DFT results

Task: estimate the ωB97M-V/SMD//B3LYP-D4 result for the aqueous cleavage of the Y-O bond of YCl2(H2O)-OY(OH)2(H2O) (a cluster model of Y2O3) by HF2⁻ (3 further explicit waters, etchant at 1 mol/L, a path on which the metal first binds the new group) (remark: this method missed its lab check; includes the metal's uptake of water; the metal may hold too few waters; forms with a further bridge, which can be much lower, were left out).
Answer: G(reactant complex) − G(separated reactants) at 25 °C -108.0 kJ/mol, first transition-state free energy referenced to the reactants at infinite separation (yttrium–fluorine bond formation, 25 °C) -93.0 kJ/mol, Gibbs energy change at 25 °C from the separated reactants to the first intermediate (bond uncleaved, metal bearing a new group other than water) -147.8 kJ/mol, Gibbs energy at 25 °C of the second transition state, where the yttrium–fluorine bond forms, referenced to infinitely separated reactants -109.2 kJ/mol, ΔG(separated reactants → Int2) at 25 °C, with the bond still intact and a new ligand other than water on the metal -172.8 kJ/mol and Gibbs free energy of TS3 (2 H transfers) relative to the separated reactants at 25 °C -133.3 kJ/mol

Task: estimate the ωB97X-D3(BJ) result for gaseous SnOI (name: iodooxotin).
Answer: Hirshfeld charge q(Sn) 0.43 e, Hirshfeld charge q(O) -0.28 e, Hirshfeld charge q(I) -0.15 e, spin population (Hirshfeld) of the tin atom 0.01, spin population (Hirshfeld) of the oxygen atom 0.91 and spin population (Hirshfeld) of the iodine atom 0.09

Q: What does r2SCAN-D4//ωB97X-D3(BJ) give for the SbI2 + I⁻ channel of DEA to gaseous SbI3 (remark: not checked against measurements)?
A: The thermodynamic threshold energy at 0 K is -0.98 eV.

Task: estimate the r2SCAN+rVV10 result for an unsupported 4-cation-layer ZrO2 (112) slab cleaved from the tetragonal P42/nmc phase (3.6 x 3.6 x 5.2 Å reference cell for hkl, uncovered surfaces) (remark: this method missed its lab check; the film left that phase as it relaxed, and what it became depends on the search).
Answer: interlayer relaxation between cation layers 1 and 2 relative to the bulk (numbered from the surface, averaged over both faces) -36.0 % and interlayer relaxation between cation layers 2 and 3 relative to the bulk (numbered from the surface, averaged over both faces) 42.0 %

Task: estimate the LAK on r2SCAN geometries result for an O atom (bonded to 3 In; 3.98 Å from the defect) at an O vacancy (charge +2; the missing O was bonded to 1 In, 1 Ga and 2 Zn; nearest metals Zn at 2.3 Å, Zn at 2.3 Å, Ga at 2.9 Å, Ga at 3.2 Å and In at 3.7 Å) in amorphous In-Ga-Zn-O (In:Ga:Zn = 4:2:3) (remark: such values missed their lab check; a learned potential made the glass; includes a lasting rearrangement of the glass).
Answer: ¹⁷O NMR quadrupolar coupling parameter C_Q 5.46 MHz

Task: estimate the HSE result for a P–B defect pair (PSi–BSi) in quartz (silicon dioxide) (space group P3_221, trigonal) (charge +1, spin 1/2, about C1 symmetry, nucleus: B with 4 O at 1.39 to 1.51 Å, part of the defect, 1.47 Å from the atom with the most spin).
Answer: CQ(¹¹B) -1.15 MHz, quadrupolar asymmetry parameter ηQ 0.15, spin density integrated over the atom's Voronoi cell -0.018 electrons, atomic s spin population ρs (PAW sphere) -0.004 electrons and PAW-sphere p spin population of the atom -0.014 electrons

Q: What does optB88-vdW//r2SCAN+rVV10 give for tricarbonyl(trimethylenemethane)ruthenium adsorbed on a full inhibitor layer of trimethoxy(propyl)silane (bound by Si(nPr)(OMe)3 → SiC6H15O3* + ½ H2; 1.8 per nm²) on bare Pt(111) (1.67 nm² cell) (remark: not checked against measurements)?
A: The molecular ΔE_ads (negative for binding) is -0.71 eV.

Q: What does HSE06 ΔSCF on r2SCAN geometries give for Au on Si's site in β-Si3N4 (space group P63/m) (charge -1, atom: N with 2 Si at 1.65 Å and 1 Au at 2.22 Å, 2.2 Å from the defect) (remark: such values missed their lab check; the ground state's spin is unsure)?
A: The N 1s core-level shift relative to the same site in the perfect crystal is -2.34 eV and the N 1s core-level binding energy shift relative to the average over N sites in the perfect crystal is -2.24 eV.

Task: estimate the r²SCAN result for interstitial H in amorphous Ga-Zn oxide (Ga:Zn = 1:2) (remark: a learned potential made the glass; the activation energy is too high, to judge by measurements).
Answer: σ(Em) for long-range migration from the deepest site, over samples, q = +1 0.12 eV

Q: What does ωB97M-V/C-PCM//B3LYP-D4 give for aqueous silicon–silicon bond oxidation in the SiH2(OH)–Si(SiH3)3 cluster model of Si with peracetic acid as the oxidizer (stepwise oxidative pathway, 1 M etchant, 3 added explicit waters) (remark: this method missed its lab check; in ωB97M-V/SMD it lies below a neighboring minimum, so is no barrier from that side)?
A: The G(TS1) − G(separated reactants) for Si–O bond formation with H transfer at 25 °C is 73.2 kJ/mol.

Task: estimate the r²SCAN result for an O atom (bonded to 1 In and 2 Ga; 2.50 Å from the defect) at interstitial H (charge +1; as a hydroxyl; nearest metals Ga at 2.4 Å, In at 2.5 Å, Ga at 2.5 Å, In at 2.5 Å and In at 2.6 Å) in amorphous In-Ga oxide (In:Ga = 3:1) (remark: not checked against measurements; a learned potential made the glass; the structure isn't a minimum in HSE06; without the cell's charged background, about 0.2 eV higher per unit of positive charge; with the core hole its sign may differ).
Answer: initial-state O 1s binding energy relative to the average for oxygen in the defect-free film 0.05 eV and initial-state ΔBE(O 1s) vs. the same atom without the defect 0.04 eV

Task: estimate the r²SCAN result for Ru substituting for La (RuLa) in hexagonal lanthana (space group P-3m1, trigonal).
Answer: minimum Ru–O interatomic distance in charge state -3 2.11 angstrom and off-center displacement of Ru (charge state -3) 1.30 angstrom